DFT results

Calculations on an O atom (neighbours Ga at 1.93 Å (which has 4 O), In at 2.23 Å (5 O), In at 2.24 Å (6 O), In at 2.31 Å (5 O)) in amorphous phase of In-Ga-Zn-O with 3:1:2 cation stoichiometry (defect-free, quenched sample 5, 1 eV broadening, energy scale calibrated to ZnO's measured peak) with LAK with a full core hole on r²SCAN geometries (remark: such values missed their lab check; a learned potential made the glass) yield an O K-edge XANES onset energy at σ = 0.25 Mb of 532.03 eV, an intensity-weighted mean energy of the O K-edge absorption (528–548 eV) of 538.16 eV, an E_peak (O K-edge XAS, peak 1 of 2) of 533.5 eV and an absorption peak position E_peak at the O K edge (peak 2 of 2) of 539.1 eV.